Simulation summary

N_O in low-density a-InGaZnO4 (5.24 g/cm³) (site: O, original bonds: O–Ga 1.81 Å, O–Ga 1.85 Å, O–Zn 2.01 Å) was studied in HSE06 (remark: a learned potential made the glass; not checked against measurements, and a related check on crystals missed; a single hole may be bound too weakly; one site in one model; may include the glass's own relaxation; includes a lasting rearrangement of the glass), where its effective correlation energy U equals 0.63 eV.

interstitial C near the interface of SiO2 on the polar faces of 4H-SiC (0.5 Å into the 4H-SiC from interface 1, the Si face, (0001), of 4H-SiC against SiO2, bonded to 2 C + 1 Si at charge +2, bonded to 1 C + 3 Si at charge -2) was studied in HISS (remark: one site in one model; the same calculation in HSE06 missed its lab check), where its disproportionation energy U_eff for 2 D^q → D^(q+1) + D^(q−1), q = +1 equals 0.55 eV.